DFT results

formula	symmetry	functional	result
monoclinic Al2S2IBr	Cm, #8	r²SCAN+rVV10	occupied Br 4p band center relative to the valence band maximum -2.77 eV
Y3ZrPd12	P4/mmm	r²SCAN	E_form -0.88 eV/atom